gaseous styrene | B2GP-PLYP-D3(BJ)//ωB97X-D3(BJ) | vertical ionization potential 8.49 eV | adiabatic IE 8.31 eV
gaseous PtF, name: platinum monofluoride | r2SCAN-D4//ωB97X-D3(BJ) (remark: not checked against measurements; includes a large, rough spin-orbit shift) | vertical ionization potential 9.87 eV | VDE of the anion 2.47 eV
gaseous TaI2, name: tantalum diiodide | r2SCAN-D4//ωB97X-D3(BJ) (remark: not checked against measurements; a ground state's spin is unsure) | vertical ionization potential 7.47 eV | adiabatic IE 7.27 eV | EA_ad 1.54 eV
gaseous MeCp, name: methylcyclopentadienyl radical | CCSD(T)//ωB97X-D3(BJ) (remark: not checked against measurements) | vertical ionization potential 8.16 eV | vertical electron affinity 1.45 eV | VDE of the anion 1.85 eV
gaseous ZrCl4(PMe3), name: tetrachloro(trimethylphosphine)zirconium | r2SCAN-D4//ωB97X-D3(BJ) (remark: not checked against measurements) | vertical ionization potential 8.94 eV | adiabatic IE 8.17 eV | vertical electron affinity 0.74 eV | EA_ad 1.22 eV | VDE of the anion 1.53 eV
gaseous AlCl(OH)2, name: chlorodihydroxoaluminium | B2GP-PLYP-D3(BJ)//ωB97X-D3(BJ) (remark: not checked against measurements) | vertical ionization potential 12.00 eV | adiabatic IE 11.15 eV | EA_ad 0.40 eV | VDE of the anion 1.77 eV
gaseous N2F4, name: tetrafluorohydrazine | PBE0-D3(BJ)//ωB97X-D3(BJ) | vertical ionization potential 12.50 eV | adiabatic IE 11.12 eV
gaseous WBr3, name: tungsten tribromide | PBE0-D3(BJ)//ωB97X-D3(BJ) (remark: not checked against measurements) | vertical ionization potential 8.13 eV | vertical electron affinity 1.65 eV | EA_ad 2.02 eV | VDE of the anion 2.63 eV
gaseous Sn(O2CH)2, name: bis(formato)tin | ωB97M-V//ωB97X-D3(BJ) (remark: not checked against measurements) | vertical ionization potential 9.75 eV | adiabatic IE 9.29 eV | adiabatic electron affinity including structural rearrangement of the anion 0.96 eV | VDE of the anion after isomerisation 1.95 eV
gaseous Ru(PF3)2, name: bis(trifluorophosphine)ruthenium | B2GP-PLYP-D3(BJ)//ωB97X-D3(BJ) (remark: not checked against measurements; a ground state's spin is unsure) | vertical ionization potential 7.89 eV | adiabatic IE 7.22 eV | EA_ad 2.20 eV
gaseous P2H4, name: diphosphane | PBE0-D3(BJ)//ωB97X-D3(BJ) | vertical ionization potential 9.60 eV
gaseous TeMe(NCO), name: (isocyanato)(methyl)tellurium | ωB97M-V//ωB97X-D3(BJ) (remark: not checked against measurements) | vertical ionization potential 8.30 eV | adiabatic IE 8.18 eV | vertical electron affinity 0.15 eV | EA_ad 1.41 eV | VDE of the anion 2.78 eV